Formula; Space group; Functional; Result
Ag2TiGeO5; Cmc21; HSE; calculated bandgap energy 2.47 eV
ScAgGe; P-62m, No. 189; r²SCAN; "reflectivity at 450 nm 50 %; reflectivity at 550 nm 51 %; reflectivity at 633 nm 49 %; reflectivity at 650 nm 49 %"
Li3PuTi2S6; C2/m, No. 12; r²SCAN; occupied S 3p band centre relative to E_F -3.76 eV
La4PtSe2S; P2/m, No. 10; r2SCAN+rVV10; "unscreened plasma frequency 2.47 eV; r.m.s. Fermi speed 3.36 ×10⁵ m/s; ρλ 29.5 ×10⁻¹⁶ Ω m²; minimum plasma energy ħω_p 1.95 eV; ħω_p (max) 2.89 eV; ρλ along the most favorable axis 22.8 ×10⁻¹⁶ Ω m²"
Cu5Ga; P-62m, No. 189; r²SCAN; "real part of the dielectric constant at a wavelength of 633 nm -19; ε_2 at 633 nm 8.8"
LiCo2F6; P42nm; HSE; calculated bandgap energy 1.89 eV
FrZnCmSe3; Cmcm, No. 63; HSE; calculated bandgap energy 2.95 eV
TaCu2Au3; P4/mmm, No. 123; r²SCAN; calculated energy gap including spin-orbit interaction 0.00 eV